First-principles data

When InCoF₆ (space group R-3, rhombohedral) is calculated with r2SCAN+rVV10 (remark: doubtful: the cell's symmetry or starting geometry may have kept it from a lower structure), the degree of spin polarisation around EF is -99.97 %.
We ran hybrid DFT (HSE06) on K substituting for Rb in RbH2SeI (space group Pmma) (1 in 8) and found that its substitutional energy is 0.07 eV.
When a P dopant on a N site (next to 6 Sc) in Sc₆AlN₇ (space group R-3, rhombohedral) (1/14 substitution) is calculated with DFT (PBEsol), the substitutional energy is 3.76 eV.
We ran hybrid DFT (HSE06) on the (111) face of K2PtCl6-type Rb₂HfCl₆ (5.8 Å thick layer) and found that its surface energy σ is 0.05 J m⁻².
We ran DFT (PBEsol) on a neutral Br vacancy (site 2 of 3) in La4Br5Cl (space group C2/m) (30-atom cell) and found that its DOS within ~0.4 eV of EF is 0.612 states/eV per atom.
When Sr2Pt3Zn6 (space group P-62m) is calculated with DFT (PBEsol), the volume is 19.2 Å³/atom.
We ran DFT-LDA on a (110) film of PtCuAl (about 8 Å thick, with Ag for the outermost Cu) and found that its E_vac − EF is 4.61 eV.
We ran DFT (r2SCAN) on the (11-20) face of SrNiSi₂ (space group R3m, rhombohedral) (9.7 Å thick layer) (remark: doubtful) and found that its DOS within ~0.2 eV of EF is 0.466 states/eV per atom.